DFT results

NiLa4O8 (space group Cmmm), electron transport; HSE06 + SOC; absolute Seebeck coefficient S(T = 600 K) at doping level N = 1e+18 cm⁻³: -739 uV/K; absolute Seebeck coefficient S(T = 600 K) at doping level N = 1e+19 cm⁻³: -540 uV/K; absolute Seebeck coefficient S(T = 600 K) at doping level N = 1e+20 cm⁻³: -343 uV/K; absolute Seebeck coefficient S(T = 600 K) at doping level N = 1e+21 cm⁻³: -149 uV/K
BaMn2(PO4)2 (space group R-3); r2SCAN+U and HSE06; frequency of the strongest IR mode: 938 cm-1; IR intensity of the most intense mode: 3894 km/mol; total infrared intensity: 8522 km/mol; maximum polar-mode LO frequency ω_LO: 1175 cm-1